[LDA] trigonal Sr₃Mn₂FeO₉ [P3m1], Na atom occupying a Sr lattice site (site 2 of 3), on 1 of 9 sublattice sites (remark: doubtful: it includes the strain energy of another functional's geometry): substitution energy = 4.46 eV